Pt3Nb (space group I4/mmm) / DFT-PBEsol / orientation-averaged ρλ product 11.91 10⁻¹⁶ Ω m² / ρλ perpendicular to the c-axis 12.08 10⁻¹⁶ Ω m² / c-axis resistivity scaling figure of merit (ρ0λ) 11.59 10⁻¹⁶ Ω m² / polycrystalline Poisson's ratio ν (Hill average) 0.312 / longitudinal wave velocity of the polycrystalline aggregate 4.940 km s⁻¹ / transverse wave speed cT in a polycrystalline solid 2.584 km s⁻¹
PbTl2Br2I2 (space group C2/m) / DFT (LDA) (remark: doubtful) / orientationally averaged effective hole mass (harmonic average) 1.071 m₀